Computed values

Calculations on Li4MgN3H3 (space group Imm2) with r2SCAN shifted to the HSE06 gap yield an index of refraction for a-polarized light (589 nm) of 1.90, a nb(589 nm) of 1.88 and a c-axis refractive index at 589 nm of 1.80.
Calculations on rhombohedral GaAlSb2 (space group R3m) with r2SCAN+rVV10 shifted to the HSE06 gap yield a refractive index for 589 nm light polarised normal to the c axis of 4.16 and a c-axis refractive index at 589 nm of 4.17.